Computed values

With DFT-PBE, we obtain for Co2C (Pnnm) (+3.6% biaxial strain in the (001) plane, other dimensions held) a density of states within about 0.2 eV of the Fermi level of 1.087 states/eV per atom, an energy relative to the unstrained cell of 37.01 meV/atom and a mean in-plane stress, positive in tension of 16.02 GPa.

Calculations on TiSi (Cmmm) (+1.2% biaxial strain in the (100) plane) with WC yield a density of states within about 0.2 eV of the Fermi level of 0.571 states/eV per atom.